DFT results

rev-vdW-DF2 predicts that Ti3ZrS3Se5 (Cm) (at 4 GPa) (remark: doubtful: the average over energy may be far from the value at the Fermi level itself, and can even change the other way) has a density of states within about 0.4 eV of the Fermi energy of 0.314 states/eV per atom.